| formula | symmetry | system | method | remark | result |
|---|---|---|---|---|---|
| Ge1 Sn1 | - | film with its surfaces parallel to the (100) planes, thickness ≈ 11 Å, Ta substituted for the outermost Sn | r²SCAN | - | density of states within about 0.2 eV of the Fermi level 0.455 states/eV per atom |
| bcc iron | Im-3m, no. 229 | (111) slab, 10.5 Å slab | AM05 | - | density of states within about 0.2 eV of the Fermi level 1.185 states/eV per atom; spin polarisation near the Fermi level 18.77 %; largest spin moment on one atom 2.888 μB |
| tantalum phosphide (TaP) | P-6m2, no. 187 | (11-20) slab, 11.5 Å slab | r²SCAN | - | density of states within about 0.2 eV of the Fermi level 0.335 states/eV per atom |
| C2 Ge1 Si3 | Imm2, no. 44 | - | r²SCAN | - | density of states within about 0.2 eV of the Fermi level 0.126 states/eV per atom |
| Hf1 N3 Ti1 Zr1 | Imm2, no. 44 | (010) slab, 9.0 Å slab | r²SCAN | doubtful | density of states within about 0.2 eV of the Fermi level 0.444 states/eV per atom |
| CuSnO2 | P4mm | sheet, 3 layers | PBE+D3 | doubtful | density of states within about 0.2 eV of the Fermi level 0.351 states/eV per atom |
| PdAuSn2 | - | (10-10) film, about 15 Å thick | PBE | - | density of states within about 0.2 eV of the Fermi level 0.453 states/eV per atom |
| Ge1 Mn1 Pd1 | - | film with its surfaces parallel to the (10-10) planes, thickness ≈ 10 Å, Ni substituted for the outermost Pd | PBEsol | - | density of states within about 0.2 eV of the Fermi level 0.529 states/eV per atom; spin polarisation near the Fermi level -38.56 %; largest spin moment on one atom 3.584 μB |
| B2 FeRh | Pm-3m | (110) surface, 12.8 Å film | PBE | - | density of states within about 0.2 eV of the Fermi level 0.918 states/eV per atom; spin polarisation near the Fermi level -71.27 %; largest spin moment on one atom 3.223 μB |
| Ge1 Pd2 Si1 | Pmn21, no. 31 | (100) slab, 5.2 Å slab | PBEsol | - | density of states within about 0.2 eV of the Fermi level 0.365 states/eV per atom |
| PtAg | P-6m2 | (11-20) surface, 8.4 Å film | PBEsol+SOC | - | density of states within about 0.2 eV of the Fermi level 0.639 states/eV per atom |
| C1 N1 Nb2 | P3m1, no. 156 | (11-20) slab, 9.8 Å slab | PW91 | - | density of states within about 0.2 eV of the Fermi level 0.570 states/eV per atom |
| RuNiSi4 | P4/mmm | (101) surface, 12.8 Å film | PBE | - | density of states within about 0.2 eV of the Fermi level 0.340 states/eV per atom |
| tantalum mononitride (TaN) | P63/mmc, no. 194 | (10-10) slab, 10.0 Å slab | vdW-DF-C09 | - | density of states within about 0.2 eV of the Fermi level 0.386 states/eV per atom |
| Ni3Sn2 | Pnma | (100) surface, 3.5 Å film | PBEsol | - | density of states within about 0.2 eV of the Fermi level 0.769 states/eV per atom |
| C3 Ge2 Si4 Sn1 | R3m, no. 160 | - | r2SCAN+SOC | - | density of states within about 0.2 eV of the Fermi level 0.109 states/eV per atom |
| Ti2AuCu | P4mm | (110) surface, 4.5 Å film | PBEsol | - | density of states within about 0.2 eV of the Fermi level 1.191 states/eV per atom |
| AuCuBi | P4/nmm | (100) surface, 10.5 Å film | PBE | - | density of states within about 0.2 eV of the Fermi level 0.366 states/eV per atom |
| B1 yttrium arsenide | - | (001) slab, 14.6 Å slab | r²SCAN | - | density of states within about 0.2 eV of the Fermi level 0.056 states/eV per atom |
| hcp hafnium | P63/mmc, no. 194 | (10-10) slab, 5.5 Å slab | PBEsol | - | density of states within about 0.2 eV of the Fermi level 1.446 states/eV per atom |
| Cr1 Mo2 | I4/mmm, no. 139 | (110) slab, 4.3 Å slab | PBEsol | doubtful | density of states within about 0.2 eV of the Fermi level 1.067 states/eV per atom |
| C3 Nb2 Ta1 | I4/mmm, no. 139 | (001) slab, 6.7 Å slab | PW91 | - | density of states within about 0.2 eV of the Fermi level 0.387 states/eV per atom |
| Ag1 Co1 V1 | Imm2, no. 44 | (100) slab, 6.0 Å slab | PBEsol | doubtful | density of states within about 0.2 eV of the Fermi level 1.514 states/eV per atom |
| fluorite-type platinum dialuminide | Fm-3m, no. 225 | (110) slab, 12.5 Å slab | r²SCAN | doubtful: the k-mesh, or the interpolation on it, may be too coarse | density of states within about 0.2 eV of the Fermi level 0.405 states/eV per atom |
| ZrTiSi4 | Amm2 | - | LDA | - | density of states within about 0.2 eV of the Fermi level 0.231 states/eV per atom |
| B20 manganese monosilicide | P213, no. 198 | (001) slab, 8.9 Å slab | r²SCAN | - | density of states within about 0.2 eV of the Fermi level 0.557 states/eV per atom; spin polarisation near the Fermi level 8.33 %; largest spin moment on one atom 3.202 μB |
| Mo1 Ti1 | - | film with its surfaces parallel to the (001) planes, around 10 Å thick, {211} surface in the parent cubic setting, substitutional Al on the outermost Ti sites | PBEsol | - | density of states within about 0.2 eV of the Fermi level 0.827 states/eV per atom |
| Ta1 Ti1 W2 | Cmm2, no. 35 | - | PBE | - | density of states within about 0.2 eV of the Fermi level 1.175 states/eV per atom; mean Fermi velocity 3.465 10⁵ m/s; shear modulus (Hill average) 69.92 GPa; Young's modulus (Hill average) 189.0 GPa; Poisson's ratio (Hill average) 0.351; longitudinal speed of sound in a polycrystal 4.542 km/s |
| CdNiO2 | P3m1 | (11-20) surface, 9.8 Å film | PBE | - | density of states within about 0.2 eV of the Fermi level 0.464 states/eV per atom; spin polarisation near the Fermi level -85.07 %; largest spin moment on one atom 1.569 μB |
| Hf1 N2 Zr1 | C2/m, no. 12 | (010) slab, 7.9 Å slab | r²SCAN | - | density of states within about 0.2 eV of the Fermi level 0.529 states/eV per atom |
| PbBi | Fm-3m | (001) surface, 6.4 Å film | RPBE | doubtful | density of states within about 0.2 eV of the Fermi level 0.612 states/eV per atom |
| Cs1 Rb3 | Fm-3m, no. 225 | - | r²SCAN | - | density of states within about 0.2 eV of the Fermi level 0.881 states/eV per atom; mean Fermi velocity 5.816 10⁵ m/s |